DFT results

free-standing (101) slab of tetragonal (P42/nmc) Hf0.5Zr0.5O2 with 8 cation layers, planes indexed in a 3.6 × 3.6 × 5.2 Å lattice, alternating hafnium and zirconium planes, 2 F replacing oxygen at each of 4 site(s) per 45 Å² per face by r²SCAN+rVV10 (remark: not checked against measurements; the film left that phase as it relaxed, and what it became depends on the search) → effective CN in cation plane 1, counted from the surface of higher vacuum energy 6.3, effective CN in cation plane 2, counted from the surface of higher vacuum energy 6.6, effective CN in cation plane 3, counted from the surface of higher vacuum energy 6.5, effective CN in cation plane 4, counted from the surface of higher vacuum energy 6.3, effective CN in cation plane 5, counted from the surface of higher vacuum energy 6.4, effective CN in cation plane 6, counted from the surface of higher vacuum energy 6.6
isolated slab with 6 metal-atom layers built from bulk ferroelectric Pca21 HfO2 in the (010) orientation, polar c axis, +3% in-plane biaxial strain, unpassivated by r²SCAN+rVV10 (remark: not checked against measurements; it may have no barrier to the lower form; only metastable) → mean effective coordination number CN_eff for cation plane 1 from the top surface and its counterpart from the bottom surface 5.1, mean effective coordination number CN_eff for cation plane 2 from the top surface and its counterpart from the bottom surface 6.8, mean effective coordination number CN_eff for cation plane 3 from the top surface and its counterpart from the bottom surface 6.7